According to SevenNet-l3i5 (machine-learned potential), ordered Mg0.5Cd0.5SO4 in No. 38 has a Hill-averaged shear modulus G_H of 24.01 GPa and a Young's modulus E in the Hill approximation of 63.33 GPa.

According to PET-MAD-S 1.6 (machine-learned potential), scandium lead carbide (Sc3PbC) in No. 221 has a Hill-averaged shear modulus G_H of 68.83 GPa, a Young's modulus E in the Hill approximation of 164.8 GPa, an elastic stiffness c11 of 195.3 GPa, an elastic stiffness c12 of 38.22 GPa, an elastic stiffness c44 of 63.01 GPa and a VRH Poisson's ratio of 0.197.